According to r2SCAN+rVV10, the reaction O-AlEt2* + H2O + H2O → O-AlEt(OH)* + C2H6 + H2O (co-reactant's ligand exchange; following O-H* + AlEt3 → O-AlEt2* + C2H6; the grafted Al is bonded to one O and one OH of the surface) on SiO2(101) surface (α-cristobalite) bearing 4.9 OH/nm² as single silanols (cell cross-section 1.63 nm² parallel to the surface) has a length of the new Al-O bond in the product of 1.74 Å.